DFT results

Formula; System; Functional; Remark; Result
the gas-phase reaction Si2H6 + H2O → SiH2(SiH3)(OH) + H2; -; ωB97M(2)//PBE0-D3(BJ); -; ΔH_298K for the reaction -62.3 kJ/mol
gas-phase reaction HF + Si(NH2)4 → NH3 + SiF(NH2)3; "second reactant: a molecular model of an amino group; surface modeled: silicon nitride"; PBE0-D3(BJ)//ωB97X-D3(BJ); not checked against measurements; 298 K reaction enthalpy -89.2 kJ/mol